Calculated properties

Q: What does rev-vdW-DF2 give for the reaction Ir(CH2CHCH2)3(g) + 21 O3(g) → Ir(s) + 9 CO2(g) + 9/2 H2(g) + 21 O2(g) + 3 H2O(g) (remark: this method missed its lab check, putting depositions too far uphill)?
A: The reaction energy (electronic) is -71.40 eV, the free energy of reaction, ΔGr, at 200 °C and a partial pressure of 1 bar for each gas is -82.01 eV, the free energy of reaction, ΔGr, at 300 °C and a partial pressure of 1 bar for each gas is -84.14 eV and the free energy of reaction, ΔGr, at 400 °C and a partial pressure of 1 bar for each gas is -86.23 eV.

Task: estimate the RPBE//rev-vdW-DF2 result for the reaction HCl* → Cl* + H* on Si-terminated Mo3Si(110) (remark: the saddle is mainly another motion than the bond's breaking; the reactant is unbound in this method, so this means little).
Answer: activation energy (Ea) relative to the adsorbed reactant state 0.01 eV

Q: What does LAK on r2SCAN geometries give for a Zn atom (neighbours O at 1.91, 1.95, 1.95 and 1.99 Å; nearest metal Zn at 2.86 Å; 6.14 Å from the defect) at an O vacancy holding one H (charge 0; as H on metal; the missing O was bonded to 2 Ga; nearest metals Ga at 1.8 Å, Ga at 2.5 Å, Zn at 2.7 Å, Ga at 2.8 Å and Zn at 3.0 Å) in amorphous In-Ga-Zn-O (In:Ga:Zn = 1:4:1) (remark: a learned potential made the glass; this form is never the stable one in HSE06)?
A: The Ns↑ − Ns↓ in the atom's PAW sphere is 0.002 electrons, the on-site p spin magnetisation within the PAW radius is 0.002 electrons and the local d spin magnetization in the PAW sphere is 0.002 electrons.

Task: estimate the PBE0-D3(BJ)//ωB97X-D3(BJ) result for the gas-phase electron-impact dissociative ionization e + CHFBrI → CHFBr⁺ + I + 2e.
Answer: minimum energy thermochemically required for the reaction at 0 K 10.43 eV

Q: What does r2SCAN with semicore states give for an In atom (bonded to 5 O at 2.09 to 2.36 Å) in amorphous In-Ga-Zn-O (In:Ga:Zn = 3:1:2) (defect-free, quenched sample 4) (remark: such values missed their lab check, which had only other elements; a learned potential made the glass)?
A: The ¹¹⁵In quadrupolar coupling constant C_Q is -262 MHz.

Task: estimate the r2SCAN+rVV10//rev-vdW-DF2 result for CH₂CHCHCH₂/Mo(110) (1.12 nm² cell) (remark: a forced packing, past saturation).
Answer: integral adsorption energy per adsorbate at 4.5 nm⁻² (negative if bound) -1.95 eV

Task: estimate the ωB97M-V//r2SCAN+rVV10 result for atomic Br adsorbed on bare α-Al2O3(0001) (coverage 0.73 per nm²) (remark: not checked against measurements).
Answer: adsorption energy (negative if bound) -0.53 eV and E(adsorbate/surface) − E(surface) − ½E(Br₂) 0.49 eV

Task: estimate the r2SCAN meta-GGA result for an In atom (bonded to 4 O and 1 H; to 5 O without the defect; 2.28 Å from the defect) at an O vacancy holding one H (charge +1; as H on metal; the missing O was bonded to 2 In and 2 Zn; nearest metals Zn at 2.0 Å, In at 2.2 Å, Zn at 2.2 Å, In at 2.3 Å and Ga at 3.7 Å) in amorphous In-Ga-Zn-O (In:Ga:Zn = 5:1:6) (remark: not checked against measurements; a learned potential made the glass; without the cell's charged background, about 0.2 eV higher per unit of positive charge; with the core hole its sign may differ).
Answer: initial-state In 1s core-level binding energy shift relative to the In average in the defect-free film 0.00 eV and initial-state In 1s core-level binding energy shift relative to the same atom in the defect-free structure 0.42 eV

Q: What does optB86b-vdW give for parallel bilayer MoSe₂ on the sliding pathway with initial state AbA BcB and final state AbA CaC (under a vertical pressure of 1 GPa, sites lettered from the bottom, anions in capitals) (remark: not checked against measurements)?
A: The a (constrained to the monolayer lattice constant aML) is 3.291 Å, the change in the electrostatic potential offset (upper vacuum plateau minus lower) is 131.0 mV, the switchable 2D sheet polarization (half the size of the change in dipole per area normal to the plane) is 0.580 pC/m, the 2D elastic tensor component C11 of one layer is 116.4 N/m and the 2D elastic tensor component C12 of one layer is 25.3 N/m.

Q: What does B2GP-PLYP-D3(BJ)//ωB97X-D3(BJ) give for gaseous RuMeF3 (name: trifluoro(methyl)ruthenium) (remark: not checked against measurements)?
A: The anion vertical electron detachment energy (VEDE) is 3.91 eV.

Q: What does r2SCAN+rVV10 give for the 180° domain wall on (101̄0) in R3c LiNbO₃ (the X wall, at -1% biaxial strain across the polar axis)?
A: The mean bond length dav of Li away from the domain wall is 2.111 Å, the mean bond length dav of Nb away from the domain wall is 2.001 Å, the d_mean(Li) at the domain wall is 2.130 Å, the d_mean(Nb) at the domain wall is 1.989 Å, the d_mean(Li) at the domain-wall-motion transition state is 2.115 Å and the d_mean(Nb) at the domain-wall-motion transition state is 1.988 Å.

Q: What does r2SCAN-D4/SMD//B3LYP-D4 give for aqueous Si-Ge scission with HF as the etching species (SiH(OH)₂-GeH₃ cluster for SiGe) (3 further explicit waters, etchant at 1 mol/L, associative path) (remark: this method missed its lab check; the change with temperature is unreliable; ωB97M-V's barriers for Ge and SiGe are far above those from measured etch rates)?
A: The log10 of the Eyring rate constant per bond (s⁻¹) at 80 °C and 1 M etchant is 4.3.

Q: What does r2SCAN-D4//ωB97X-D3(BJ) give for gaseous LaCl3 (name: lanthanum trichloride)?
A: The vertical ionization potential is 10.38 eV.

Task: estimate the PBE0-D3(BJ)//ωB97X-D3(BJ) result for gaseous Rh(MeCp)(CO) (name: carbonyl(methylcyclopentadienyl)rhodium) (remark: not checked against measurements; a ground state's spin is unsure).
Answer: vertical ionization potential 6.76 eV, adiabatic ionization potential 6.60 eV, VEA 1.06 eV and electron affinity (adiabatic) 1.42 eV

Q: What does HSE06 hybrid DFT give for B2 TiOs (r2SCAN structure)?
A: The ballistic conductance per unit area across the (001) plane is 0.219 ×10¹⁵ S/m², the ballistic conductance per unit area across the (110) plane is 0.220 ×10¹⁵ S/m² and the ballistic conductance per unit area across the (111) plane is 0.221 ×10¹⁵ S/m².

Q: What does PBE0-D3(BJ)/SMD//B3LYP-D4 with no outer waters and a literature proton hydration energy give for the aqueous half-reaction [WO(OH)3(H2O)2] + e⁻ ⇌ [W(OH)5(H2O)]⁻ (remark: the same calculation in ωB97M-V/SMD missed its lab check; the method's mean absolute error on like measurements is 0.38 V)?
A: The E°_red (vs. SHE) is -1.56 V.

Task: estimate the RPBE result for a single Ru adatom on one layer of pseudomorphic Ru on Rh(111) (remark: the same calculation in r2SCAN+rVV10 missed its lab check on metal adatoms; functionals disagree on its spin; the added element's arrangement is assumed).
Answer: energy of adsorption from the free atom (negative for stable adsorption) -5.074 eV

Q: What does r2SCAN+rVV10//rev-vdW-DF2 give for an adlayer of NH3 on Ni/Si-terminated NiSi(010) (axes b < a < c) (1.16 nm² cell) (remark: not checked against measurements)?
A: The integral adsorption energy per adsorbate at 0.9 nm⁻² (negative if bound) is -1.31 eV, the integral adsorption energy per adsorbate at 3.5 nm⁻² (negative if bound) is -1.10 eV, the integral adsorption energy per adsorbate at 5.2 nm⁻² (negative if bound) is -0.86 eV and the integral adsorption energy per adsorbate at 6.9 nm⁻² (negative if bound) is -0.72 eV.

Task: estimate the optB88-vdW//r2SCAN+rVV10 result for the reaction [C5H7O2]* + Ru(EtCp)(dmpd) → dmpd* + [C5H7O2]Ru(EtCp)* (Ru(EtCp)(dmpd) = (2,4-dimethylpentadienyl)(ethylcyclopentadienyl)ruthenium) at a full inhibitor layer of acetylacetone (enol) (bound by Hacac → C5H7O2* + ½ H2; 3.4 per nm²) on bare (100) face of TiN (1.78 nm² cell) (remark: not checked against measurements; from a constrained structure, not a true saddle; its electronic state is in doubt).
Answer: transition-state energy relative to the adsorbed state 6.55 eV

Q: What does r2SCAN ΔSCF on HSE06 geometries give for a Si atom (bonded to 1 N at 1.63 Å, 2 O at 1.65 to 1.67 Å and 1 Si at 2.29 Å; bonded to the added N; 0.2 Å into the Si0.5Ge0.5 from the interface) at an O vacancy with added N (charge -1; 0.1 Å into the Si0.5Ge0.5 from the interface) in a stack of SiO₂ on Si₀.₅Ge₀.₅(001) biaxially strained to the Si lattice constant (remark: atoms' shifts narrowly missed their lab check; one small model of the interface; the alloy is an ordered stand-in; includes a wider rearrangement of the stack; atoms move off their sites; the frozen core made Si's shifts 12% too large in test molecules)?
A: The Si 2p binding energy shift with respect to the same atom without the defect is -0.43 eV.

Q: What does r2SCAN meta-GGA give for an O atom (bonded to 3 Ga; 3.43 Å from the defect) at an O vacancy (charge 0; the missing O was bonded to 1 In and 3 Ga; nearest metals In at 1.8 Å, Ga at 2.0 Å, Ga at 2.3 Å, Ga at 2.3 Å and Zn at 3.5 Å) in amorphous In-Ga-Zn-O (In:Ga:Zn = 2:3:1) (remark: not checked against measurements; a learned potential made the glass; with the core hole its sign may differ)?
A: The initial-state O 1s core-level binding energy shift relative to the O average in the defect-free film is 0.58 eV and the initial-state O 1s core-level binding energy shift relative to the same atom in the defect-free structure is 0.10 eV.

Task: estimate the rev-vdW-DF2 result for an ordered monolayer of the phosphonic acid C11H25O3P (R-PO(OH)2 → RPO3H* + ½ H2, R = undecyl) on pristine (110) facet of W (4.72 molecules per nm², 1 per cell) (remark: this kind of calculation missed its lab check).
Answer: adlayer thickness from the outermost atom of the uncoated surface to that of the adsorbates, disregarding hydrogen 15.2 Å

Q: What does HSE06 hybrid DFT give for As at the F position in fluorite calcium difluoride?
A: The shortest As–F separation, defect charge +2 is 1.89 Å, the off-center displacement of As (charge state +2) is 1.72 Å, the shortest As–F separation, defect charge +1 is 2.09 Å, the off-center displacement of As (charge state +1) is 1.57 Å, the shortest As–F separation, defect charge 0 is 2.15 Å and the off-center displacement of As (charge state 0) is 1.67 Å.

Q: What does DFT (PBEsol) give for intergranular diffusion of P along the Σ5 (310)[001] symmetrical tilt boundary in fcc Cu (remark: the same calculation in r2SCAN missed its lab check)?
A: The Q along [001] (formation + migration) is 0.59 eV.

Task: estimate the r2SCAN meta-GGA result for an H atom (of a hydroxyl; nearest O at 0.963 and 2.81 Å; its O has Ga at 1.98 Å (which has 5 O), Ga at 2.04 Å (5 O), Zn at 2.40 Å (5 O)) at interstitial H (charge -1; as a hydroxyl; nearest metals Ga at 2.6 Å, Ga at 2.6 Å, Zn at 3.1 Å, Zn at 3.1 Å and Zn at 3.2 Å) in non-crystalline InGaZnO₄ formed by cooling at 3 kelvin per picosecond (remark: such values missed their lab check, which had only other elements; a learned potential made the glass; metals trap two of the electrons, and in HSE06 such forms are almost never as stable as charge +1; includes a lasting rearrangement of the glass).
Answer: ²H QCC (C_Q) 0.312 MHz and asymmetry parameter η of the electric field gradient tensor 0.04

Task: estimate the r2SCAN+rVV10 result for atomic F adsorbed on InP(100)-(2×2), ending in P dimers with one H each (coverage 0.72 per nm²) (remark: a bond of the surface opens).
Answer: length of the shortest adsorbate-to-surface F-In bond 2.18 Å

Q: What does RPBE give for interstitial O at the Σ7 (321)[-111] symmetric tilt grain boundary in CsCl-type NiAl (one solute atom per 0.92 nm²) (remark: not checked against measurements)?
A: The segregation energy at the most stable site, relative to an interstitial site in bulk NiAl (negative = favourable) is -1.34 eV.

Q: What does ωB97M-V/C-PCM//B3LYP-D4 give for the aqueous ZrF₃-OZr(OH)₃ + HF₂⁻ reaction (Zr–O cleavage, ZrO₂ cluster model) (3 further explicit waters, etchant at 1 mol/L, a path on which the metal first binds the new group) (remark: this method missed its lab check; includes the metal's uptake of water; the metal may hold too few waters; forms with a further bridge, which can be much lower, were left out)?
A: The G_rel of intermediate 3 (bond intact, new non-H2O ligand on metal, zero at separated reactants, 25 °C) is -234.6 kJ/mol, the ΔG‡ of TS4 (Zr–O bond scission) measured from the separated reactants at 25 °C is -188.3 kJ/mol and the ΔG of the product complex vs. separated reactants (25 °C) is -222.7 kJ/mol.

Q: What does r2SCAN+rVV10 give for the reaction [C4H9S]* + MoCl5 → Cl* + [C4H9S]MoCl4 at a full inhibitor layer of butanethiol (bound by BuSH + OH* → C4H9S* + H2O; 4.1 per nm²), less one molecule per cell, on native oxide of tungsten, modeled as amorphous WO₃ with 4.1 OH per nm² (1.46 nm² cell) (remark: not checked against measurements; from a constrained structure, not a true saddle; one patch of a glass that a learned potential made)?
A: The apparent activation energy relative to the separated reactants is 0.05 eV and the transition-state energy relative to the adsorbed state is 1.39 eV.

Q: What does binary-encounter-Bethe (BEB) theory on Hartree-Fock orbitals with an ωB97M-V threshold give for gaseous GaMe(NH2) (name: amido(methyl)gallium) (remark: not checked against measurements)?
A: The total electron ionization (EI) cross-section maximum is 8.80 Å² and the electron energy at the ionization cross section maximum is 73 eV.

Task: estimate the ωB97M-V//ωB97X-D3(BJ) result for the gas-phase dissociation SiOI2⁻ → SiI2⁻ + O (remark: not checked against measurements).
Answer: ΔE of dissociation at 0 K 5.87 eV

Q: What does HSE06 ΔSCF on r2SCAN+rVV10 geometries give for a Cl atom (bonded to Nb; Cl-Nb 2.33 Å; one of 4 alike) of intact adsorbed NbCl5 on amorphous SiO2 with 4.1 OH per nm² (coverage 0.69 per nm²) (remark: its lab check passed, but had no case like this; one small patch, and a learned potential made the glass; the surface is metastable, as it has a lower form)?
A: The Cl 2p3/2 binding energy (referenced to the vacuum level of the adsorbate-free surface, calibrated to one measured line) is 204.53 eV.